crystal & space group & theory & result \\
\hline
KCeCl5 & C2/c & r²SCAN+rVV10 & hole effective mass along b 4.0 m_e; valence-band hole effective mass at an angle of 4° to a 5.4 m_e; hole effective mass at 4° from the normal to the ab plane 22 m_e \\
Li3PuO4 & I4/mmm & r2SCAN & mh* (ab plane) 2.5 m_e; effective mass of holes in the c direction 23 m_e \\
Na2PbUSe4 & P2/m & r²SCAN+rVV10 & hole effective mass along b 0.71 m_e \\
Cs2Mo3O10 & C2/c & r2SCAN & hole effective mass at 2° from the normal to the ab plane 4.5 m_e \\
monoclinic potassium chlorate & P21/m & r2SCAN & m* of holes at 19° from the c-axis 7.1 m_e; effective hole mass along a direction tilted 19° from the normal to the b–c plane 11 m_e; hole effective mass along b 12 m_e \\
Na4CuAuAs2 & C2/m & r2SCAN & hole effective mass at 3° from the normal to the ab plane 0.14 m_e; valence-band hole effective mass at an angle of 3° to a 1.3 m_e; hole effective mass along b 16 m_e \\
Tl3Ga9O2S13 & P-6 & r2SCAN & mh* (ab plane) 2.2 m_e; effective mass of holes in the c direction 6.2 m_e \\
KRh(SO4)2 & C2/m & r2SCAN & hole effective mass along b 1.4 m_e; m* of holes at 3° from the c-axis 19 m_e \\
SrV2TeO8 & C2/m & r2SCAN & hole effective mass along b 2.4 m_e; hole effective mass at 13° from [101] 2.6 m_e; hole effective mass at 22° from [10−1] 13 m_e \\
ordered ScBr0.5Cl1.5 & C2/m & r²SCAN+rVV10 & hole effective mass along b 2.1 m_e; hole effective mass along [101] 5.0 m_e \\
IrBiAs & P21/c & r2SCAN & m* of holes at 5° from the c-axis 0.19 m_e; hole effective mass along b 0.36 m_e; effective hole mass along a direction tilted 5° from the normal to the b–c plane 0.81 m_e \\
Li2GdDyF8 & I-4 & r2SCAN & mh* (ab plane) 24 m_e; effective mass of holes in the c direction 21 m_e \\
C19H15BrN2O & P-1 & r²SCAN+rVV10 & hole effective mass at 7° from [1−11] 2.6 m_e; hole effective mass at 23° from [11−1] 8.3 m_e; hole effective mass at 17° from [011] 17 m_e \\
FrK2PtO2 & Pnnm & r2SCAN & mh* (∥ a) 9.9 m_e; hole effective mass along b 14 m_e; effective mass of holes in the c direction 16 m_e \\
CsTmCoS3 & Cmcm & r²SCAN+rVV10 & effective mass of holes in the c direction 0.61 m_e; mh* (∥ a) 1.4 m_e \\
Sr5ZnGa6S15 & Ama2 & r2SCAN & hole effective mass along b 1.4 m_e; effective mass of holes in the c direction 1.9 m_e \\
ordered NaMg0.5Cd0.5Cl3 & R3 & r2SCAN & mh* (ab plane) 6.6 m_e; effective mass of holes in the c direction 3.0 m_e \\
K2CdFeCl6 & P-1 & r²SCAN+U+rVV10 & hole effective mass along [011] 4.2 m_e; hole effective mass at 2° from [101] 4.6 m_e \\
MnAuPaO6 & P42nm & r²SCAN+U & mh* (ab plane) 0.92 m_e \\
BaSrYNbO6 & P222 & r2SCAN & hole effective mass along b 2.4 m_e; mh* (∥ a) 2.5 m_e; effective mass of holes in the c direction 5.0 m_e \\
La5Si2BO13 & Pm & r2SCAN & hole effective mass along b 2.2 m_e; m* of holes at 3° from the c-axis 16 m_e \\
Rb2CuCdF6 & P4/mmm & r2SCAN & mh* (ab plane) 7.0 m_e; effective mass of holes in the c direction 0.98 m_e \\
CeSe2S & P21/m & r²SCAN+rVV10 & hole effective mass along b 2.3 m_e; valence-band hole effective mass at an angle of 4° to a 2.5 m_e; hole effective mass at 4° from the normal to the ab plane 8.6 m_e \\
Sr2Zn3F10 & C2/m & r2SCAN & hole effective mass at 28° from the normal to the ab plane 9.0 m_e; hole effective mass along b 10 m_e; hole effective mass at 9° from [10−1] 24 m_e \\